r2SCAN + SOC predicts that monoclinic Ni8RhIr2 [#12] has a magnetocrystalline anisotropy K of 5.53 MJ/m³, a MAE of 0.40 meV per magnetic atom, an anisotropy field B_a of 18 T, a magnetic hardness parameter of 3.36 and an upper limit of the energy product of 123 kJ/m³.
r2SCAN + SOC predicts that La2FePdN [P4/mmm] has a magnetocrystalline anisotropy K of -0.092 MJ/m³ and a MAE of -0.058 meV per magnetic atom.